Calculated properties

clean Cu(111) surface, trichloro(propyl)silane adsorbed, slab cell with a surface area of 0.88 nm²; r²SCAN+rVV10; nearest-neighbor distance from the molecule's Cl to surface Cu: 2.97 Å; net charge of the adsorbed molecule by Bader charge analysis: -0.06 e